formula  space group  theory  remark  formation enthalpy [eV atom⁻¹]
intermetallic Ti<sub>3</sub>Ru<sub>2</sub>Zn  P4/mmm  PET-OMAD-S (machine-learned potential)  -  -0.54
Cu<sub>2</sub>CdSiS<sub>2</sub>Te<sub>2</sub>  Fmm2  PET-OMat-S (machine-learned potential)  -  -0.30
Be<sub>3</sub>Hg<sub>2</sub>SSe<sub>4</sub>  R3m  DFT-HSE06  -  -0.57
intermetallic TaNb<sub>2</sub>Co<sub>2</sub>Mo  Cmmm  RPA@r2SCAN  -  0.01
CeAg2Cd  Fm-3m, cubic  DFT-PBEsol  -  -0.13
Ge<sub>2</sub>S<sub>3</sub>Se  Pm  DFT (LDA)  doubtful: it includes the strain energy of another functional's geometry  -0.29
Ti<sub>4</sub>GaGeN<sub>2</sub>  P-6m2  DFT-r2SCAN  -  -1.32
GaAl3P3N  Pmm2  OFR2  -  -0.65
scandium zirconium nitride (ScZr<sub>2</sub>N<sub>3</sub>)  P-3m1  SOGGA  -  -2.03
strontium scandium oxide (Sr<sub>2</sub>ScO<sub>4</sub>)  I4/mmm  LAK  -  -3.06
intermetallic WTiRh<sub>6</sub>  P-6m2  optB88-vdW  doubtful: it includes the strain energy of another functional's geometry  -0.46
Mg2Pb3S3Se2  R-3m  SOGGA  -  -0.80